First-principles data

GGA-PBEsol predicts that ordered In0.2Ga0.8As0.4P0.6 [#160] has a lowest zone-centre optic mode frequency (negative when imaginary) of 43.21 cm⁻¹.